HgZnS2, (110) film, about 8 Å thick (on the ordered crystal's own axes)
functional: N12-SX
calculated direct band gap: 2.524 eV